Simulation summary

compound  space group  method  remark  energy of mixing from NpOI and NpOBr in the P4/nmm structure [meV/atom]
Np₄O₄IBr₃  I4mm  rev-vdW-DF2  doubtful: the cell and its end members may not have kept one structure  7.116